Computed values

* NbWSe4 [Cm], sheet, 2 layers: r²SCAN+D3(BJ) average nearest-neighbour interatomic distance 2.543 angstrom, height difference Δz between the highest and lowest atoms 9.815 angstrom, mean interlayer spacing ⟨d⟩ 6.407 angstrom